DFT results

## SrCr3O4 (Pm-3n)
r²SCAN+U results
density: 5.28 g/cm³

## Bi$_2$Ni$_2$O$_5$ (P-1)
r²SCAN+U+rVV10 results
density: 7.98 g/cm³
energy above competing phases: 115 meV/atom

## Au3P2 (Cmcm), no spin
r²SCAN+rVV10 results
density: 11.17 g/cm³
cohesive energy: 3.68 eV/atom
states at Fermi level: 0.209 per eV per atom

## Sn$_5$Si (Pma2)
r2SCAN results
density: 5.21 g/cm³
energy above competing phases: 55 meV/atom
cohesive energy: 3.44 eV/atom
states at Fermi level: 0.01 per eV per atom

## Sr2CuNiCoFeN4 (P4mm)
r2SCAN results
density: 5.62 g/cm³
energy above competing phases: 68 meV/atom
cohesive energy: 4.44 eV/atom
states at Fermi level: 0.32 per eV per atom

## SrFeSi2O6 (P-1)
r²SCAN+U results
density: 4.14 g/cm³
energy above competing phases: -2 meV/atom

## Ti5CuSn2 (I4/mcm)
PBEsol results
density: 6.60 g/cm³
energy above competing phases: 44 meV/atom
states at Fermi level: 1.34 per eV per atom

## FeGa3 (P63/mmc)
r2SCAN results
density: 7.51 g/cm³
energy above competing phases: 147 meV/atom
cohesive energy: 3.25 eV/atom
states at Fermi level: 0.30 per eV per atom